Calculated properties

Crystal	Case	Functional	Remark	Energy at the top of the minimum-energy path relative to the unreacted neutral site and isolated H2 [eV]	Energy of the final state with respect to the neutral site plus free H2 [eV]
O vacancy close to the o-Hf0.5Zr0.5O2(100)/a-Al2O3 heterointerface	1.3 Å into the amorphous Al2O3 from interface 1, total charge 0, reaction: the O vacancy + H2 → 2 H on its cations	r²SCAN	one path at one site in one model; the H2 is bound to the site; not checked against measurements	1.53	-0.64